First-principles data

According to r2SCAN-D4//ωB97X-D3(BJ), the gas-phase ion-pair formation e⁻ + HfHCl → HfH⁺ + Cl⁻ + e⁻ (remark: not checked against measurements) has a thermochemical onset at 0 K of 8.53 eV.